Calculated properties

compound, space group, system, functional, remark, result, measured
ZnAsS, "Pnma, orthorhombic", -, PET-OMat-S (machine-learned potential), -, bulk modulus K 42 GPa, -
Ru2Ni, "P4/nmm, tetragonal", -, MACE-MPA-0 (machine-learned potential), -, ΔEf 0.1 eV atom⁻¹, -
Sn2SSe, -, "isolated sheet, uniaxial ΔL/L0 = +3.2% along the in-plane direction orthogonal to a shortest lattice vector", GGA-PBE, -, a-axis lattice constant 4.088 Å; length of lattice vector b 4.612 Å; average nearest-neighbor distance 2.677 Å; separation of the outermost nuclei along the surface normal 8.445 Å; smallest first-neighbour distance of sulfur 2.618 Å; longest S–neighbour distance in the first coordination sphere 2.696 Å, -
Cu2InGaO4, C2/m, -2% uniaxial strain along [001], r²SCAN, -, a-axis lattice constant 11.65 Å; length of lattice vector b 3.149 Å; lattice parameter c 5.356 Å; crystallographic density Dx 6.416 g/cm^3; average nearest-neighbor distance 1.894 Å; smallest first-neighbour distance of gallium 1.961 Å, -
FeBiCl, "Pmn21, orthorhombic", -, GGA-PBEsol, -, magnetization M 0.8 μB/atom, -
Pd2Ni2AuIn5, "Pm, monoclinic", -, GGA-PBEsol, -, theoretical band gap 0.0 eV, -
Cs2RbLaCl6, "Fm-3m, cubic", -, GGA-PBE, -, atomic volume 42 Å3/atom, -
GaAl4P2Sb3, "R3m, rhombohedral", -, LDA, -, theoretical band gap 0.3 eV, -
Pb2TiSnO6, Pmm2, -, PBE+U, -, CBM effective mass 0.54 m_e, -
2H-PbI2, P-3m1, -1.2% biaxial strain in the (0001) plane, LDA, -, CBM effective mass 0.27 m_e, -
Ba3MnSi3, "Cmce, orthorhombic", -, GGA-PBE, -, magnetization M 0.0 μB/atom, -
NaLaSn2O6, P4/mmm, at 12 GPa, GGA-PBE, -, a-axis lattice constant 3.969 Å; lattice parameter c 8.078 Å; crystallographic density Dx 6.463 g/cm^3; average nearest-neighbor distance 2.147 Å; shortest Sn nearest-neighbor distance 1.966 Å, -
InOH, Fddd, -, GGA-PBE, -, CBM effective mass 0.50 m_e, -
MnFePt6, "P4/mmm, tetragonal", -, GGA-PBE, -, magnetization M 1.1 μB/atom, -
Li2Nb4O11, C2/m, -, PBE+D3(BJ), -, a-axis lattice constant 15.60 Å; length of lattice vector b 3.742 Å; lattice parameter c 9.457 Å; crystallographic density Dx 4.122 g/cm^3; average nearest-neighbor distance 1.842 Å; β (conventional cell) 125.0 °, -
Zr3W3Al2C4, "P-3m1, trigonal", -, PET-OMat-S (machine-learned potential), without LO-TO splitting, highest-frequency Γ mode without LO–TO splitting 663 1/cm, -
bcc Fe, -, +1.2% [001] uniaxial strain, GGA-PBE, -, density of states within about 0.2 eV of the Fermi energy 0.932 states/eV per atom; ⟨vF⟩ 4.190 10⁵ m/s; spin polarization ratio near the Fermi energy 45.87 %; largest atomic spin magnetic moment 2.142 Bohr magnetons, "unstrained Fe (bcc, Im-3m): ordered moment 2.2 μB (for Fe, 0 K, neutron diffraction)"
TaCuAl10, "R-3, rhombohedral", -, PET-OMat-S (machine-learned potential), without LO-TO splitting, highest-frequency Γ mode without LO–TO splitting 357 1/cm, -
InGaN2, "P3m1, trigonal", ε_biax = -2% in the (0001) plane, SevenNet-l3i5 (machine-learned potential), without LO-TO splitting, highest-frequency Γ mode without LO–TO splitting 618 1/cm, -
KScAlTaO6, P4mm, -, GGA-PBE, doubtful, CBM effective mass 0.46 m_e, -
Y7AlN8, Cm, -, MACE-MPA-0+D3(BJ) (machine-learned potential), -, bulk modulus K 116 GPa, -
Chevrel-phase NaMo6Se8, -, at 8 GPa, GGA-PBEsol, -, density of states within about 0.4 eV of the Fermi energy 0.507 states/eV per atom, -
NiCu3Al4, "Pmmm, orthorhombic", +3.6% [100] uniaxial strain, PET-OMat-S (machine-learned potential), -, atomic volume 13 Å3/atom, -
wurtzite SiGe, P63mc, -, PBE0@PBE, -, theoretical smallest direct gap 1.699 eV, -